Simulation summary

Formula, System, Functional, Remark, Result
a-SiO2 with a surface OH coverage of 4.1 per nm², "inhibitor layer of benzotriazole (bound by benzotriazole + OH* → C6H4N3* + H2O), 1.45 nm² cell", r2SCAN+rVV10, this method missed its lab check on layers' densities and losses; one patch of a glass that a learned potential made; the full layer is unfavourable at 200 °C and 100 Pa; the slab has a lower form, "areal density at saturation (limit: no sites left, or further molecules bound more than 0.6 eV less strongly than the first) 2.1 molecules per nm²"
a-Al2O3 with a surface OH coverage of 7.2 per nm², "inhibitor layer of pyridine (bound by pyridine → pyridine*), 1.11 nm² cell", optB88-vdW//r2SCAN+rVV10, r2SCAN+rVV10 missed its lab check on layers' densities and losses; one more molecule would fit; one patch of a glass that a learned potential made; the slab has a lower form, "areal density at saturation (limit: no sites left, or further molecules bound more than 0.5 eV less strongly than the first) 0.9 molecules per nm²"
bare Ru(0001), "inhibitor layer of benzaldehyde (bound by benzaldehyde → C7H5O* + ½ H2), 1.57 nm² cell", r2SCAN+rVV10, this method missed its lab check on layers' densities and losses, "areal density at saturation (limit: no sites left, or further molecules bound more than 2.0 eV less strongly than the first) 2.5 molecules per nm²"
bare W(110), "inhibitor layer of methanesulfonic acid (bound by MeSO3H → CH3SO3* + ½ H2), 1.48 nm² cell", r2SCAN+rVV10, this method missed its lab check on layers' densities and losses, "areal density at saturation (limit: no sites left, or further molecules bound more than 2.0 eV less strongly than the first) 6.1 molecules per nm²"
"Si(100)-2×1:Cl, with a single Cl on every dimer atom", "inhibitor layer of aniline (bound by aniline + Cl* → C6H6N* + HCl), 1.18 nm² cell", rev-vdW-DF2//r2SCAN+rVV10, r2SCAN+rVV10 missed its lab check on layers' densities and losses; this layer may not form, "areal density at saturation (limit: no sites left, or further molecules bound more than 0.5 eV less strongly than the first) 3.4 molecules per nm²"
clean Mo(110), "inhibitor layer of (dimethylamino)dimethyl(octyl)silane (bound by SiMe2(nOct)(NMe2) → SiC12H28N* + ½ H2), 1.54 nm² cell", RPBE//r2SCAN+rVV10, r2SCAN+rVV10 missed its lab check on layers' densities and losses, "areal density at saturation (limit: no sites left, or further molecules bound more than 1.7 eV less strongly than the first) 2.0 molecules per nm²"
a-Si3N4 surface bearing 4.3 NH2 groups and 4.3 NH groups per nm², "inhibitor layer of benzoic acid (bound by PhCOOH + NH2* → C7H5O2* + NH3), 1.16 nm² cell", ωB97M-V//r2SCAN+rVV10, r2SCAN+rVV10 missed its lab check on layers' densities and losses; one patch of a glass that a learned potential made; the slab has a lower form, "areal density at saturation (limit: no sites left, or further molecules bound more than 0.6 eV less strongly than the first) 4.3 molecules per nm²"
amorphous HfO2 with 6.7 OH per nm², "inhibitor layer of phenylphosphonic acid (bound by PhPO3H2 + OH* → PC6H5O3* + H* + H2O), 1.19 nm² cell", r2SCAN+rVV10, this method missed its lab check on layers' densities and losses; one patch of a glass that a learned potential made; the first product reacted further, "areal density at saturation (limit: no sites left, or further molecules bound more than 1.0 eV less strongly than the first) 3.3 molecules per nm²"
bare TiN(100), "inhibitor layer of 1-hexyne (bound by BuCCH → C6H9* + ½ H2), 1.78 nm² cell", r2SCAN+rVV10, this method missed its lab check on layers' densities and losses; its electronic state is in doubt; the full layer is unfavourable at 200 °C and 100 Pa, "areal density at saturation (limit: no sites left, or further molecules bound more than 0.5 eV less strongly than the first) 5.6 molecules per nm²"
bare (001) face of TiSi2 in the C54 structure (Strukturbericht notation), "inhibitor layer of acetic acid (bound by AcOH → C2H3O2* + H*), 1.57 nm² cell", r2SCAN+rVV10, this method missed its lab check on layers' densities and losses; the slab has a lower form, "areal density at saturation (limit: no sites left, or further molecules bound more than 1.5 eV less strongly than the first) 3.2 molecules per nm²"
bare Cu(111), "inhibitor layer of pyrrole (bound by pyrrole → C4H4N* + ½ H2), 1.48 nm² cell", rev-vdW-DF2//r2SCAN+rVV10, r2SCAN+rVV10 missed its lab check on layers' densities and losses; the full layer is unfavourable at 200 °C and 100 Pa, "areal density at saturation (limit: no sites left, or further molecules bound more than 0.5 eV less strongly than the first) 4.0 molecules per nm²"
"native oxide of tungsten, modeled as amorphous WO3 with 4.1 OH per nm²", "inhibitor layer of pyridine (bound by pyridine + H* → C5H6N*), 1.46 nm² cell", ωB97M-V//r2SCAN+rVV10, r2SCAN+rVV10 missed its lab check on layers' densities and losses; one more molecule would fit; one patch of a glass that a learned potential made; this layer may not form, "areal density at saturation (limit: no sites left, or further molecules bound more than 0.5 eV less strongly than the first) 2.0 molecules per nm²"
"amorphous MoO3 slab with a surface OH density of 4.1 per nm², modeling the native oxide on molybdenum", "inhibitor layer of (dimethylamino)trimethylsilane (bound by SiMe3(NMe2) + H* → SiC3H9* + C2H7N), 1.46 nm² cell", optB88-vdW//r2SCAN+rVV10, r2SCAN+rVV10 missed its lab check on layers' densities and losses; one patch of a glass that a learned potential made, "areal density at saturation (limit: no sites left, or further molecules bound more than 0.6 eV less strongly than the first) 2.7 molecules per nm²"
bare Co(0001), "inhibitor layer of 3-hexyne (bound by hexyne → C6H9* + ½ H2), 1.47 nm² cell", rev-vdW-DF2//r2SCAN+rVV10, r2SCAN+rVV10 missed its lab check on layers' densities and losses, "areal density at saturation (limit: no sites left, or further molecules bound more than 2.0 eV less strongly than the first) 3.4 molecules per nm²"
clean Ir(111), "inhibitor layer of aniline (bound by aniline → aniline*), 1.59 nm² cell", r2SCAN+rVV10, this method missed its lab check on layers' densities and losses; one more molecule would fit, "areal density at saturation (limit: no sites left, or further molecules bound more than 1.1 eV less strongly than the first) 1.3 molecules per nm²"